| Formula | Symmetry | Case | Functional | Result |
|---|---|---|---|---|
| orthorhombic Li3CuO2 | No. 72 | - | r2SCAN | D_calc 3.53 g cm⁻³; E_compound − E_competing phases 22 meV/atom; cohesive energy per atom 4.01 eV/atom |
| orthorhombic Ba3SnGe3Se | No. 42 | - | r2SCAN | calculated electronic band gap 0.5 eV |
| Ni2Ga3 | P-3m1 | (02-21) surface, no spin | r2SCAN | workfunction 4.4 eV |
| tetragonal TiPd5Te | No. 123 | (001) surface plane | r2SCAN | surface energy σ 0.2 J/m2 |
| rhombohedral In6IrO12 | No. 148 | - | r²SCAN+rVV10 | net magnetic moment μ 0.0 μB per atom |
| In6RuSi2O8 | Fm-3m | - | r2SCAN | E_f -1.7 eV/atom |
| rhombohedral AgAuScInO4 | No. 160 | - | r²SCAN+rVV10 | E_f -1.9 eV/atom |
| monoclinic FeInV2O8 | No. 12 | - | r²SCAN+U | E_f -2.1 eV/atom |